r²SCAN+rVV10 gives a gain peak (mostly the umbrella of CH3 bonded to Si) in the infrared difference spectrum (after less before, reacting groups only, field normal to the surface, 20 cm-1 line width) of the step O-H* + SiMe3(NEt2) → O-SiMe2(NEt2)* + CH4 on OH-terminated amorphous SiO2 (4.1 OH nm⁻²) (in-plane cell area of 1.5 nm²) (remark: not checked against measurements; one small patch, and a learned potential made the glass; the product may have lower forms) an infrared intensity gained (per cell, as that of one line of the same height) of 24 km/mol.